Calculated properties

Calculations on the reaction Al(CH3)3* → Al(CH3)2* + CH3* on Ru(10-15) precovered with 5.9 Al per nm² (1.35 nm² cell) with optB88-vdW//rev-vdW-DF2 (remark: the same calculation in rev-vdW-DF2 missed its lab check on clean surfaces' barriers; no saddle, as the path falls straight to the products; further bonds break past the saddle) yield a highest energy on the proposed pathway, relative to the vapour-phase reactant of -1.69 eV.
Calculations on the reaction Si2H6* → 2 SiH3* on Si-terminated CoSi2(111) precovered with 9.9 Cl per nm² (1.12 nm² cell) with r2SCAN+rVV10//rev-vdW-DF2 (remark: the same calculation in rev-vdW-DF2 missed its lab check on clean surfaces' barriers; the layer has a lower arrangement that the search missed; the surface itself rearranges; the layer rearranges into a higher form than its reference, and a lower one may exist; may include a further rebuilding of the surface; no saddle, and the path may rise further) yield a highest energy on the proposed pathway, relative to the vapour-phase reactant of 4.18 eV.
With r2SCAN+rVV10//rev-vdW-DF2, we obtain for the reaction SiH2I2* → SiH2I* + I* on Si-terminated C54-TiSi2(111) precovered with 3.9 (Cp) per nm² (1.82 nm² surface supercell) (remark: the same calculation in rev-vdW-DF2 missed its lab check on clean surfaces' barriers; the layer has a lower arrangement that the search missed; the barrier may be far too high, as the top wasn't joined to the reactant; any barrier to entering the layer is left out; no saddle, as the path falls straight to the products) a highest energy on the proposed pathway, relative to the vapour-phase reactant of 0.34 eV.
With optB88-vdW//rev-vdW-DF2, we obtain for the reaction Co(CO)3(NO)* → Co(CO)2(NO)* + CO* on Co/Si-terminated CoSi(100) precovered with 3.4 CO per nm² (1.17 nm² cell) (remark: the same calculation in rev-vdW-DF2 missed its lab check on clean surfaces' barriers; no saddle, as the path falls straight to the products; further bonds break past the saddle) a highest energy on the proposed pathway, relative to the vapour-phase reactant of -2.00 eV.